Simulation summary

Formula & Space group & System & Theory & Result \\
\hline
AgAlP2S6 & C2 & temp. 300 K & r2SCAN+rVV10 & force from third-order IFCs as % of that from second-order IFCs at classical thermal displacements 16; Γ_4ph as a percentage of Γ_total for heat-carrying phonons 24; percentage contribution of tunneling to thermal conductivity 18 \\
SrAl4O7 & C2/c & holes & r2SCAN + SOC & S at carrier concentration 1e+18 cm⁻³ and T = 300 K 686 uV/K; S at carrier concentration 1e+19 cm⁻³ and T = 300 K 488 uV/K; S at carrier concentration 1e+20 cm⁻³ and T = 300 K 288 uV/K; S at carrier concentration 1e+21 cm⁻³ and T = 300 K 74 uV/K \\
As2Ba2O2Zn3 & I4/mmm & - & HSE06 + SOC & thermoelectric power of the undoped crystal parallel to the a axis at 600 K -335 uV/K; thermoelectric power of the undoped crystal parallel to the a axis at 900 K -239 uV/K; undoped c-axis Seebeck coefficient at 600 K -672 uV/K; undoped c-axis Seebeck coefficient at 900 K -584 uV/K \\
O7PbTi3 & P2_1/m & - & r2SCAN meta-GGA & average electronic permittivity εel 5.90; average total dielectric constant (electronic + ionic) 43.3; average polar optical phonon energy ħω_po 77 meV; ⟨ħω_ph⟩ 45 meV \\